DFT results

1. Al2PrSi2 in #164, (10-12) face: PBEsol work function Φ 4.2 eV
2. GeZr3 in #86, neutral Zr vacancy, Zr-rich: r2SCAN defect formation energy 2.7 eV
3. ZrGa in I41/amd: r2SCAN shear modulus of elasticity 83 GPa, E-modulus 203 GPa
4. LaO4Sb in #15: HSE06 E_f -2.4 eV atom⁻¹
5. Cu2Sn in P4/nmm, compare: elements: RPBE volume V from the Hammer–Hansen–Nørskov functional (RPBE) 16.89 A^3/atom, E_form (GGA-RPBE) 0.021 eV atom⁻¹
6. Ba5Nb2O10 in #36, (0 0 1) face: r2SCAN surface energy σ 0.6 J m⁻²
7. O5Ru2 in #15: r2SCAN crystal density 6.33 g/cm3, energy relative to the most stable decomposition products -6 meV atom⁻¹, cohesive energy per atom 4.84 eV atom⁻¹, electronic DOS g(E_F) 0.05 per eV per atom
8. AuN48W23 in #1: HSE06 theoretical minimum direct band gap 0.35 eV
9. CuGaGeS4 in #82: r2SCAN+rVV10 net magnetic moment μ 0.0 μB/atom
10. CuPd2Th3 in #11: r2SCAN shear modulus of elasticity 21 GPa, E-modulus 60 GPa
11. GeInTe3 in #148: HSE06+D3 theoretical VBM–CBM gap 0.9 eV
12. Ag8S6Ti in #33: r2SCAN+rVV10 crystal density 6.22 g/cm3, energy relative to the most stable decomposition products 6 meV atom⁻¹, cohesive energy per atom 3.63 eV atom⁻¹